Calculated properties

Cu6In3Sc2GaO12 (P-31m) by HSE06 hybrid DFT (remark: doubtful: it includes the strain energy of another functional's geometry) => E_mix (ref. Cu2InGaO4 and Cu2InScO4, both P-3m1) 5.126 meV/atom